According to r2SCAN+rVV10, tetragonal SrBaSb (P4/nmm) has a quadrupole coupling size (Sr) of 31.2 MHz, a highest NQR line (Sr) of 5.20 MHz, a field gradient Vzz (Sb) of 2.60 ×10²¹ V/m², a field gradient's asymmetry (Sb) of 0.00, a quadrupole coupling size (Sb) of 34.2 MHz and a highest NQR line (Sb) of 10.2 MHz.
At the r2SCAN meta-GGA level, triclinic Zn9CuPd2 (P-1) shows a quadrupole coupling size (Cu) of 20.0 MHz and a highest NQR line (Cu) of 10.1 MHz.